gas-phase dissociative ionization e⁻ + SeH(OSiMe3) → SeH + OSiMe3⁺ (rearranged) + 2 e⁻; r²SCAN-D4//ωB97X-D3(BJ) (remark: not checked against measurements); minimum energy thermochemically required for the reaction at 0 K: 8.65 eV
gas-phase dissociative ionization e⁻ + Sc(SiMe3)Cl2 → Sc(SiMe3)Cl⁺ (rearranged) + Cl + 2 e⁻; CCSD(T)//ωB97X-D3(BJ) (remark: not checked against measurements); minimum energy thermochemically required for the reaction at 0 K: 11.16 eV